Calculated properties

## reaction Ni(Me-amd)2* + H* → Ni(Me-amd)* + HMe-amd* on Ni/Si-terminated NiSi(111), HMe-amd: N,N'-dimethylacetamidine, Me-amd: N,N'-dimethylacetamidinate
RPBE//rev-vdW-DF2 results
energy barrier measured from the isolated adsorbed reactants: 1.53 eV